Task: estimate the r2SCAN result for an O atom (bonded to 1 In, 1 Ga and 1 Zn; 3.69 Å from the defect) at an O vacancy holding one H (charge +1; as H on metal; the missing O was bonded to 3 In; nearest metals In at 2.0 Å, In at 2.2 Å, In at 2.3 Å, Ga at 3.2 Å and Zn at 3.6 Å) in amorphous InGaZnO4 of low density (4.75 g/cm³) (remark: not checked against measurements; a learned potential made the glass; without the cell's charged background, about 0.2 eV higher per unit of positive charge; with the core hole its sign may differ).
Answer: initial-state oxygen 1s core-electron binding energy minus its mean value in the film without defects 0.15 eV and initial-state O 1s core-level shift (CLS) from the same atom's binding energy in the pristine structure 0.07 eV

Task: estimate the LAK with a full core hole on r²SCAN geometries result for an O atom (neighbours Ga at 1.87 Å (which has 4 O), Ga at 1.91 Å (4 O), Ga at 1.91 Å (4 O)) in non-crystalline In–Ga–Zn oxide with [In]:[Ga]:[Zn] = 1:3:6 (sample 3, generated by quenching, no defect introduced, smeared by 1 eV, energy axis anchored to the peak position measured for ZnO) (remark: not checked against measurements; a learned potential made the glass).
Answer: oxygen K-edge photoabsorption cross section at peak 1 of 3 1.34 Mb, O K-edge absorption cross section at the 2nd of 3 peaks 1.01 Mb and photoabsorption cross-section σ at the 3rd of 3 O K-edge peaks 0.45 Mb

Q: What does r²SCAN+rVV10//rev-vdW-DF2 give for dissociation of adsorbed SiClN(CH₃)₂ into adsorbed SiN(CH₃)₂ and an adsorbed Cl atom on Si-terminated IrSi(011) (axes b < a < c) (remark: the same calculation in rev-vdW-DF2 missed its lab check)?
A: The activation energy (E_a) relative to the adsorbed reactant state is 0.82 eV.

Q: What does LC-ωPBE-D3(BJ)/SMD//B3LYP-D4 give for the aqueous cleavage of the Si-N bond of Si(OH)2-NH in the ring Si(OH)2NH(SiH2NH)2 (a cluster model of silicon nitride) by water (3 further explicit waters, in pure water, direct path with no adduct) (remark: this method missed its lab check)?
A: The complexation free energy at 25 °C (reactant complex minus separated reactants) is 10.7 kJ mol⁻¹, the ΔG‡ relative to separated reactants (Si–O forming, Si–N breaking, 3 H transfers, 25 °C) is 94.7 kJ mol⁻¹ and the ΔG of the product complex vs. separated reactants (25 °C) is -20.4 kJ mol⁻¹.

Q: What does transition-state theory on r²SCAN+rVV10 give for the etch step (*Si)2SiCl2 → the surface without it + SiCl2(g) (SiCl2 leaving; once the site has reacted with 1 HCl) on Si(111), with one Cl on each top Si atom (1.15 nm² cell) (remark: this method missed its lab check on barriers; includes the strain of a crowded layer; the products lie above the transition state)?
A: The log10 of the first-order rate constant k (s⁻¹) for crossing the barrier at 25 °C is -17.6, the log10 of the first-order rate constant k (s⁻¹) for crossing the barrier at 250 °C is -3.8 and the log10 of the first-order rate constant k (s⁻¹) for crossing the barrier at 600 °C is 3.6.

Q: What does PBEsol (partly with r²SCAN force constants) + T-matrix and Boltzmann transport give for Be on In's site in bixbyite In2O3 (Ia-3) (C2-symmetric In site, charge -1, Be relaxed off the site, no free-carrier scattering) (remark: the same calculation in r2SCAN missed its lab check on dopants that give free carriers; the defect's scattering is probably a little low)?
A: The κ_L at 300 K with 1 × 10¹⁷ defects/cm³ is 12.8 W m⁻¹ K⁻¹, the κ_ph (T = 300 K, n_def = 1 × 10¹⁸ cm⁻³) is 12.8 W m⁻¹ K⁻¹, the phonon thermal conductivity at 300 K and a defect density of 1 × 10¹⁹ cm⁻³ is 12.5 W m⁻¹ K⁻¹, the phonon thermal conductivity at 300 K and a defect density of 1 × 10²⁰ cm⁻³ is 10.7 W m⁻¹ K⁻¹ and the phonon thermal conductivity at 300 K and a defect density of 1 × 10²¹ cm⁻³ is 6.32 W m⁻¹ K⁻¹.

Q: What does BEEF-vdW on rev-vdW-DF2 geometries give for an ordered monolayer of the alcohol C18H38O (R-OH → RO* + H*, R = octadecyl, H* on a surface anion) on unmodified ZrO₂(1̄11) in the monoclinic phase (coverage 4.51 molecules nm⁻², 2 per surface cell) (remark: this kind of calculation missed its lab check; such changes were mostly too negative; protons moved, so the layer isn't quite the equation's product)?
A: The vacuum level shift ΔE_vac on coating, excluding band bending is -1.17 eV.

Task: estimate the PBE0-D3(BJ) on r²SCAN+rVV10 geometries result for the reaction Si-CH3 + H2 → Si-H + CH4 of one molecule with one Si-CH3 bond in Si₂₇C₁₈O₄₅H₅₄ model of organosilicate glass (SiCOH) with a methyl-to-silicon ratio of 2:3 (single site chosen for a low-energy transition state: bond length 1.83 Å, Si under attack with 3 O and 1 C neighbors, departing C with 3 H and 1 Si neighbors and angles to the bond of 110°, 111° and 113°) (remark: not checked against measurements; the glass is a bond-switching model).
Answer: E(pre-reaction complex) − E(empty glass) − E(free molecule) -0.06 eV